| Compound | Space group | Case | Functional | Result | expt. |
|---|---|---|---|---|---|
| distorted-rutile niobium dioxide | I4₁/a | -1% (001) biaxial strain | optB86b-vdW | computed lowest direct band-gap energy E_dir 0.493 eV | - |
| rhombohedral BInN₂ | R3m | - | HSE06@PBE | computed lowest direct band-gap energy E_dir 1.894 eV | - |
| triclinic CaO₅SrTe | P1 | - | hybrid DFT (HSE06) | computed lowest direct band-gap energy E_dir 4.757 eV | - |
| CsRbSn2O3 | R-3m | +2.4% shear strain between [1-100] and [0001] | DFT (PBEsol) | computed lowest direct band-gap energy E_dir 0.950 eV | - |
| rhombohedral InTe₆Y₃ | R3m | in the Bi₃InTe₆ lattice | rev-vdW-DF2 | computed lowest direct band-gap energy E_dir 0.908 eV | - |
| monoclinic K₂LaSSbTe₃ | Pm | - | DFT (r2SCAN) | computed lowest direct band-gap energy E_dir 1.897 eV | - |
| monoclinic Ba₂LaO₆Ta | C2/m | - | mBJ | computed lowest direct band-gap energy E_dir 5.015 eV | - |
| cassiterite (stannic oxide) | - | - | B3PW91 | computed lowest direct band-gap energy E_dir 2.714 eV | band gap 3.7 eV (n-type) |
| trigonal CaH₂S₂ | P3̄m1 | - | HISS | computed lowest direct band-gap energy E_dir 5.518 eV | - |
| rhombohedral GaO₆Sc₃ | R3 | - | hybrid DFT (HSE06) | computed lowest direct band-gap energy E_dir 6.279 eV; median energy of optical transitions 9.943 eV | - |
| Sc2O3 | P63mc | at 12 GPa | hybrid DFT (HSE06) | computed lowest direct band-gap energy E_dir 3.296 eV; median energy of optical transitions 8.819 eV | Sc2O3 (Ia-3) at ambient pressure: band gap 6.0 eV (approximate) |
| Pb3CdSSe3 | P4mm | +1% biaxial strain in the (001) plane | rSCAN | computed lowest direct band-gap energy E_dir 0.611 eV | - |
| monoclinic O₆SnSr₂Zr | C2/m | in the Sr₂ZrTiO₆ lattice | DSH | computed lowest direct band-gap energy E_dir 7.688 eV | - |
| wurtzite magnesium telluride | P6₃mc | - | DFT-LDA | computed lowest direct band-gap energy E_dir 2.453 eV | band gap 3.49 eV (β, wurtzite, direct) |
| monoclinic C₆H₆BFO₂ | P2₁/c | +1% (010) biaxial strain | GW (G0W0@PBE) | computed lowest direct band-gap energy E_dir 6.440 eV | - |
| LaAu2InO4 | C2/m | - | DSH | computed lowest direct band-gap energy E_dir 3.038 eV | - |